Al(C2H5)(acac) adsorbed on Al-terminated RuAl(100), acac: acetylacetonate / rev-vdW-DF2 / longest Al-O bond length in the adsorbate: 1.88 angstrom / longest C-O bond length in the adsorbate: 1.49 angstrom
Al(acetylacetonato)(CH3) on a (110)-oriented Mo substrate, acac: acetylacetonate / rev-vdW-DF2 / longest Al-O bond length in the adsorbate: 1.87 angstrom / longest C-O bond length in the adsorbate: 1.41 angstrom / C-H bond length of the adsorbed species: 1.16 angstrom